DFT results

Crystal & System & Theory & Remark & Minimum log10 ratio of the uptake rate on Cu(111) to that on SiO$_2$ at 250 °C & Minimum log10 ratio of the uptake rate on Cu(111) to that on SiO$_2$ at 400 °C & Minimum log10 ratio of the uptake rate on Cu(111) to that on SiO$_2$ at 550 °C & Maximum log10 ratio of uptake rates, Cu(111) over SiO$_2$, at 250 °C (upper bound) & Maximum log10 ratio of uptake rates, Cu(111) over SiO$_2$, at 400 °C (upper bound) & Maximum log10 ratio of uptake rates, Cu(111) over SiO$_2$, at 550 °C (upper bound) \\
\hline
bare Cu(111) versus amorphous SiO2 with 4.1 OH per nm² & initial uptake of TiBr4 with no inhibitor, precursor at 10 Pa & transition-state theory on optB88-vdW//r2SCAN+rVV10 (no better than guessing on published processes) & r2SCAN+rVV10 missed its lab check on sticking probabilities; first steps on ideal surfaces, not a film's selectivity; one patch of a glass that a learned potential made; the limits are for a further step that takes 1 s or no time; the reference surface relaxed to a lower form; the slab has a lower form; this approach missed its lab check on selectivity; uptake on Cu(111) is rough; uptake on SiO2 is rough & -1.4 & -3.6 & -5.0 & 2.7 & 3.1 & 3.4 \\